Within DFT-PBEsol, the band of the symmetric N-H stretch of weakly hydrogen-bonded NH2 bonded to Si (the lower in wavenumber of 2 such; one mode per cell) at the reacting site before the step N-H* + Hf(NEtMe)4 → N-Hf(NEtMe)3* + HNEtMe on SiO2(101) (α-cristobalite, 4.9 NH2/nm²) (supercell cross-section 1.6 nm²) (remark: one of several forms of this termination) is found to have an average length of the stretching bonds of 1.033 Å.
Within r²SCAN+rVV10, the band of the symmetric Si-C stretch of CH3 bonded to Si (one mode per cell) at the reacting site after the step SiMe3(NMe2) → SiMe3* + NMe2* on clean silicon (100) surface with p(2×2) dimer buckling (supercell cross-section 1.2 nm²) (remark: the product may have lower forms) is found to have an average length of the stretching bonds of 1.874 Å, a Cartesian IFC between the bonded atoms in the bond direction of 14.0 eV/Å² and a band composition (share of the assigned motion) of 79 %.
Within rev-vdW-DF2, the band of the O-H stretch of weakly hydrogen-bonded OH bonded to two Al (2 modes per cell) at the reacting site after the step O-H* + SiMe3(NMe2) → O-SiMe3* + HNMe2 on hydroxyl-terminated α-Al2O3(0001) (15.3 μ-OH/nm²) (supercell cross-section 1.4 nm²) (remark: the product may have lower forms) is found to have an average length of the stretching bonds of 0.967 Å.
Within r²SCAN+rVV10, the band of the antisymmetric N-H stretch of hydrogen-bonded NH2 bonded to Si (one mode per cell) at the reacting site before the step N-MoCl4* + NH3 → N-MoCl3(NH2)* + HCl (earlier: MoCl5 binds at N-H and loses Cl as HCl; one surface proton had also moved) on β-Si3N4(0001) with 6.0 NH2 and 6.0 NH per nm² (1.5 nm² cell) is found to have an average length of the stretching bonds of 1.013 Å, a Cartesian IFC between the bonded atoms in the bond direction of 41.0 eV/Å² and a hydrogen-bond length from H to Cl or N of 2.27 Å.
The band of the O-H stretch of hydrogen-bonded OH bonded to two Hf (2 modes per cell) at the reacting site before the step O-H* + HfBr4 → O-HfBr3* + HBr on hydroxylated (-111) surface of monoclinic HfO2 with 2.3 terminal OH/nm² and 2.3 bridging OH/nm² (supercell cross-section 1.3 nm²) was studied in r²SCAN+rVV10, where its average length of the stretching bonds equals 0.997 Å, its Cartesian IFC between the bonded atoms in the bond direction equals 34.0 eV/Å² and its hydrogen-bonding distance r(H···O) equals 1.73 Å.